## hydroxylated m-HfO2(-111) slab with 2.3 singly coordinated and 2.3 bridge-bonded OH groups per nm² of surface, surface Hf atom (bonded to 7 O; 1.6 Å below the adsorbate-free surface's top heavy atom) beside intact adsorbed SiH2(NMe2)2, coverage 0.76 per nm²
r2SCAN ΔSCF on r2SCAN+rVV10 geometries results
remark: its lab check passed, but had no case like this; its calibration, in a metal, may not carry over; a bond of the surface opens; less sure for a transition metal in a compound
EB(Hf 4f7/2) (adsorbate-free surface E_vac = 0, calibrated to one experimental line): 21.24 eV